Simulation summary

Ag$_5$LaS$_4$ (C2/m, monoclinic) by HSE06 -> calculated direct band gap 1.13 eV, calculated band gap with SOC 1.10 eV
ZnLi$_2$Cl$_4$ (Pnma, orthorhombic) by HSE06 -> calculated direct band gap 6.27 eV, calculated band gap with SOC 6.24 eV
Sr6AsN2I3 (C2/m) by r2SCAN+rVV10 -> calculated direct band gap 2.03 eV, calculated band gap with SOC 2.02 eV
FeLuH$_5$ (Cmcm, orthorhombic) by HSE06 -> calculated direct band gap 3.23 eV, calculated band gap with SOC 3.23 eV